Simulation summary

Task: estimate the DD-PBE0 on HSE06 geometries result for substitutional Fe (Fe$_\text{Si}$) in diamond cubic Si (charge +1, spin 3/2, about Cs symmetry, nucleus: Si with 3 Si at 2.33 to 2.37 Å and 1 Fe at 2.36 Å, 2.36 Å from the atom with the most spin) (remark: not fully relaxed; may be spin-contaminated; not a gapped ground state in this method; sensitive to the k-mesh; the isotropic part lacks core polarization).
Answer: isotropic part of the ²⁹Si hyperfine tensor 5.29 MHz and ²⁹Si dipolar hyperfine coupling T (A∥ = a$_{iso}$ + 2T) -1.86 MHz